DFT results

We ran PBEsol on Fe3Co [Pm-3m] (remark: doubtful) and found that its electronic density of states near the Fermi level (within about 0.2 eV) is 1.567 states/eV per atom, its average electron speed at the Fermi level is 3.238 10⁵ m/s and its ħω_p (directional average) is 7.358 eV.

We ran PBEsol on ScFeS3 [Pm-3m] and found that its electronic density of states near the Fermi level (within about 0.2 eV) is 0.952 states/eV per atom, its spin polarization near EF is -68.85 % and its maximum site-projected spin moment is 2.091 μ_B.